crystal, case, functional, remark, tail-group tilt (from surface normal) [degrees]
bare (111)-oriented copper surface, "ordered monolayer of the alcohol C12H26O (R-OH → RO* + ½ H2, R = dodecyl), 4.55 molecules per nm², 1 per cell", rev-vdW-DF2, this kind of calculation missed its lab check; such tilts were far too large, 38
bare (0001)-oriented cobalt surface, "ordered monolayer of the phosphonic acid C11H23O3P (R-PO(OH)2 → RPO3H* + ½ H2, R = undec-10-enyl), 3.81 molecules per nm², 1 per cell", rev-vdW-DF2, this kind of calculation missed its lab check; such tilts were far too large, 51
clean monoclinic ZrO₂(1̄11), "ordered monolayer of the phosphonic acid C4H11O3P (R-PO(OH)2 → RPO3H* + H*, R = butyl, H* on a surface anion), 2.25 molecules per nm², 1 per cell", rev-vdW-DF2, "this kind of calculation missed its lab check; such tilts were far too large; protons moved, so the layer isn't quite the equation's product", 94
bare monoclinic HfO2(001), "ordered monolayer of the thiol C12H26S (R-SH → RS* + H*, R = dodecyl, H* on a surface anion), 3.79 molecules per nm², 1 per cell", rev-vdW-DF2, this kind of calculation missed its lab check; such tilts were far too large, 49
bare (110)-oriented tungsten surface, "ordered monolayer of the alcohol C12H26O (R-OH → RO* + ½ H2, R = dodecyl), 3.54 molecules per nm², 1 per cell", rev-vdW-DF2, this kind of calculation missed its lab check; such tilts were far too large, 52
bare (110)-oriented molybdenum surface, "ordered monolayer of the carboxylic acid C13H26O2 (R-COOH → RCOO* + ½ H2, R = dodecyl), 4.77 molecules per nm², 1 per cell", rev-vdW-DF2, "this kind of calculation missed its lab check; such tilts were far too large; a carboxylate has bent over, and binds through its carbon too", 35
clean anatase TiO₂(101) surface, "ordered monolayer of the thiol C12H26S (R-SH → RS* + H*, R = dodecyl, H* on a surface anion), 2.58 molecules per nm², 1 per cell", rev-vdW-DF2, "this kind of calculation missed its lab check; such tilts were far too large; protons moved, so the layer isn't quite the equation's product", 63
bare α-Al2O3(0001), "ordered monolayer of the amine C18H39N (R-NH2 → RNH2*, R = octadecyl), 5.11 molecules per nm², 1 per cell", rev-vdW-DF2, this kind of calculation missed its lab check; such tilts were far too large, 30